Simulation summary

crystal	space group	functional	real permittivity ε′ at 633 nm	imaginary relative permittivity (2nk) at 633 nm
Ca2Zn3Sn	Fmmm	DFT-r2SCAN	-6.8	21
Sc5Mg2Pd2Au	P4/mbm	DFT-r2SCAN	-6.1	17
Pd9Ge2Bi	P4/mmm	DFT-r2SCAN	-7.7	40
Ba2Pt4SnAs3	P-4m2	DFT-r2SCAN	-2.4	12